Computed values

With optB88-vdW//rev-vdW-DF2, we obtain for the reaction MoO(OH)Cl2* + H* → MoOCl2* + H2O* on Mo(111) (remark: the same calculation in rev-vdW-DF2 missed its lab check; the saddle is only one stage's, and another may be higher; DFT didn't follow the whole path) an activation barrier from the separately adsorbed reactants of 1.89 eV.